With HSE06 hybrid DFT, we obtain for Zr2Sn in P4/nmm a density of states within about 0.4 eV of the Fermi energy of 0.645 states/eV per atom.

Calculations on Cr1 Ga4 in Im-3m with WC (remark: doubtful) yield a density of states within about 0.4 eV of the Fermi energy of 0.210 states/eV per atom.

With AM05, we obtain for Al1 Ga1 La6 Zn4 in I4/mmm a density of states within about 0.4 eV of the Fermi energy of 0.873 states/eV per atom.

With GGA-PBEsol, we obtain for Sr4P3N in Cm a density of states within about 0.4 eV of the Fermi energy of 0.434 states/eV per atom and a highest Γ-point phonon frequency of the simulation cell of 958.4 cm-1.

With DFT-LDA, we obtain for Pt1 S1 Se7 Zr3 in P3m1 a density of states within about 0.4 eV of the Fermi energy of 0.204 states/eV per atom.

With GGA-PBEsol, we obtain for Hf1 K1 Te2 in R3m (remark: doubtful: it relaxed to a cell whose proportions differ from the given one's by over 8%) a density of states within about 0.4 eV of the Fermi energy of 0.450 states/eV per atom and a highest Γ-point phonon frequency of the simulation cell of 183.6 cm-1.

Calculations on Ge1 Pb7 Y4 in Cm with GGA-PBEsol (remark: doubtful) yield a density of states within about 0.4 eV of the Fermi energy of 0.556 states/eV per atom.

With r2SCAN meta-GGA, we obtain for Nb3V2Cr in P2/m a density of states within about 0.4 eV of the Fermi energy of 1.327 states/eV per atom.

With r2SCAN meta-GGA, we obtain for Fe1 Pt2 Sc1 in C2/m a density of states within about 0.4 eV of the Fermi energy of 0.518 states/eV per atom, a spin polarization near the Fermi level of -72.60 % and a maximum local spin moment of 3.001 μ_B.

Calculations on Nb1 Si8 W3 in Pmmm with HSE12s yield a density of states within about 0.4 eV of the Fermi energy of 0.181 states/eV per atom.

Calculations on As1 Bi1 P1 Sb1 Sc4 in P2/m with GGA-PBEsol yield a density of states within about 0.4 eV of the Fermi energy of 0.323 states/eV per atom, a shear modulus (VRH average) of 41.46 GPa, an aggregate Young's modulus Y (VRH) of 106.5 GPa, a highest Γ-point phonon frequency of the simulation cell of 302.1 cm-1, a mixing energy relative to Sc4PAsSb2 and Sc4PAsBi2 in the P2/m structure of -1.454 meV/atom and an isotropic Poisson ratio (VRH) of 0.285.

With r2SCAN meta-GGA, we obtain for Cu2 Ni1 Pt1 in P4/mmm a density of states within about 0.4 eV of the Fermi energy of 1.245 states/eV per atom.